First-principles data

Compound  Space group  Theory  Calculated electronic band gap [eV]
TlAgHgTeSe  Cmc21  G0W0 with spin-orbit coupling  1.4